We ran r2SCAN+rVV10 on 1,2,4-triazole adsorbed on bare θ-TaN(0001), ending in Ta (coverage 1.12 per nm², intact) (remark: this method missed its lab check; the surface is metastable, as it has a lower form) and found that its adsorption energy, negative when adsorption is favourable is -3.43 eV.